DFT-PBEsol predicts that sodium potassium phosphide (NaK₂P) [Fm3̄m] (remark: without LO-TO splitting) has an ω_max(Γ) of 161 cm^-1.

DFT-r2SCAN gives Cs₂SiCl₅Br [I4mm] (remark: without LO-TO splitting) an ω_max(Γ) of 400 cm^-1.